[DFT-r2SCAN] Ru at the Σ9 (111)/(-1-15)[1-10] asymmetric tilt grain boundary in fcc Cu, substituting for Cu 1.4 Å from the boundary plane, one solute atom per 1.00 nm² (remark: this method missed its lab check): segregation energy from a substitutional site in bulk Cu (negative if bound) = -0.07 eV
[RPBE] interfacial F in the Cu(111)/Si3N4(0001) coincidence interface (beta polymorph of Si3N4), areal solute density 1/0.50 nm⁻², commensurate 9:1 surface cells, θ = 0°, ε(Si3N4) = -0.3%, -0.3% (remark: not checked against measurements; an idealized interface, with no sites tried inside the Si3N4): segregation energy from a substitutional site in bulk Cu (negative if bound) (most stable site) = -2.70 eV